DFT results

When intact adsorbed SiH2Me2 on adsorbate-free Cu(111) (surface coverage 1.14 nm⁻²) is calculated with r2SCAN on r2SCAN+rVV10 geometries, the post-adsorption work function φ is 4.07 eV.

We ran r2SCAN on r2SCAN+rVV10 geometries on reacted SiCl4 (split into ClSi (on Ta) and 3 × Cl (on Ta)) on adsorbate-free Ta(110) (surface coverage 0.81 nm⁻²) (remark: other products may be lower) and found that its post-adsorption work function φ is 4.78 eV.

When intact adsorbed Si2H6 on adsorbate-free W(110) (surface coverage 0.88 nm⁻²) is calculated with r2SCAN on r2SCAN+rVV10 geometries (remark: partly dissociated, with a bond stretched by over 18%; at best metastable, as a reacted form is lower), the post-adsorption work function φ is 4.56 eV.

When the adsorbed product of the step Ti(NMe2)3* → Ti(NMe2)2* + NMe2* (earlier: Ti(NMe2)4 dissociates at its bond to NMe2) on adsorbate-free Mo(110) (surface coverage 0.89 nm⁻²) is calculated with r2SCAN on r2SCAN+rVV10 geometries (remark: the product may have lower forms), the post-adsorption work function φ is 3.05 eV.

When reacted SiMeCl3 (split into CH3ClSi (on O and Ru) and 2 × Cl (on Ru)) on Ru(0001) slab with an ordered (2×2) overlayer of O adatoms in threefold hcp positions (¼ monolayer) (surface coverage 0.99 nm⁻²) is calculated with r2SCAN on r2SCAN+rVV10 geometries (remark: other products may be lower), the post-adsorption work function φ is 4.94 eV.